{"compound": "ZrNi4Zn", "space_group": "F-43m", "method": "r²SCAN", "spectral width of the hyperbolic region [eV]": 0.00, "CIELAB chroma": 9, "lightness in CIE L*a*b* colour space": 79, "CIELAB a*": 8, "CIE b*": 5, "plasma energy (minimum over polarisation directions) [eV]": 2.98}
{"compound": "Cu2BeGeTe4", "space_group": "I-4", "system": "temperature: 300", "method": "HSE06", "highest principal lattice thermal conductivity at 300 K from the Peierls–Boltzmann equation with the HSE06 hybrid functional [W m⁻¹ K⁻¹]": 9.90, "average lattice thermal conductivity without isotope scattering at 300 K from the Boltzmann transport equation using HSE06 [W m⁻¹ K⁻¹]": 10.08, "4ph share of the total scattering rate of heat-carrying phonons at 300 K (HSE06 phonon BTE) [%]": 13.1, "phonon mean free path at 50% cumulative lattice thermal conductivity at 300 K (BTE, HSE06) [nm]": 152.2, "lattice thermal conductivity along the a axis at 300 K from the Boltzmann transport equation with HSE06 [W m⁻¹ K⁻¹]": 9.81, "BTE-calculated LTC along the b axis at 300 K using HSE06 [W m⁻¹ K⁻¹]": 9.81}